bilayer of α-In2Se3-type In2Te3 (fourfold side down) midway between AbBcA BcCaB and AbBcA CaAbC stacking, sites lettered from the bottom, anions in capitals by optB86b-vdW (remark: not checked against measurements; rough, as the gap is nearly or fully closed; a layer's own planes slip at some shifts, so it may keep its form only by symmetry; a layer's own planes begin to slip between the stable stackings; sensitive to the choice of valence shells) => energy relative to AbBcA BcCaB stacking 40.68 meV per unit cell
bilayer of α-In2Se3-type Al2Se3 (fourfold side down) in AbBcA AbBcA stacking, sites lettered from the bottom, anions in capitals by r2SCAN+rVV10 (remark: not checked against measurements; rough, as the gap is nearly or fully closed) => energy relative to AbBcA BcCaB stacking 67.92 meV per unit cell, interlayer spacing between the facing atomic planes 3.970 Å, electrostatic potential step (vacuum above minus below) -3818.9 mV